RPBE run on a-SiO2/a-InGaZnO4 interface with a nearby oxygen vacancy, 5.5 Å into the amorphous SiO2 from interface 1, total charge 0, reaction: Si-Si + H2 → Si-H + H-Si (remark: one path at one site in one model; may include a change elsewhere in the stack; not checked against measurements) finished: activation energy of the forward reaction = 2.42 eV, E_a,rev = 2.21 eV, reaction energy = 0.21 eV
DFT-r2SCAN run on Si DB with three C nearest neighbours near the interface of SiO2/4H-SiC, polar faces, 0.8 Å into the 4H-SiC from interface 1, the Si face, (0001), of 4H-SiC against SiO2, total charge +1, reaction: Si-H + H in a bond of the channel → bare Si + H2 (remark: one path at one site in one model; the H2 is bound to the site; the same calculation in HSE06 missed its lab check) finished: activation energy of the forward reaction = 0.50 eV, E_a,rev = 0.89 eV, reaction energy = -0.38 eV
LC-ωPBE run on intact Si–O bond near the amorphous La2O3/amorphous SiO2 interface, 2.7 Å into the amorphous SiO2 from interface 1, total charge 0, reaction: Si-O + a free H atom → Si• + H-O (remark: one path at one site in one model; an end point may not be fully relaxed; may include a change elsewhere in the stack; more than one step, with one saddle converged; not checked against measurements) finished: activation energy of the forward reaction = 0.09 eV
r²SCAN+rVV10 run on SiO2/Si0.75Ge0.25(001) strained to Si, Si dangling bond (backed by two Si and one Ge, a model of the Pb1 centre) near the interface, 1.0 Å into the Si0.75Ge0.25 from interface 1, total charge 0, reaction: Si-H + HF → Si-F + H2 (remark: one path at one site in one model; the reactants have a lower arrangement; not checked against measurements) finished: activation energy of the forward reaction = 1.51 eV